Simulation summary

crystal; symmetry; system; theory; quadrupole coupling eQVzz/h of ⁷³Ge [MHz]; field-gradient asymmetry η; net spin on the atom (in its Voronoi cell) [electrons]; net s spin on the atom (in its PAW sphere) [electrons]; net p spin on the atom (in its PAW sphere) [electrons]
rutile GeO2; P4_2/mnm, tetragonal; substitutional Ru impurity at the Ge site, charge 0, spin 1, about D2h symmetry, nucleus: Ge with 6 O at 1.88 to 1.91 Å, 3.44 Å from the atom with the most spin, mean of 4 alike; DFT-HSE06; 15.6; 0.38; -0.001; -0.001; -0.001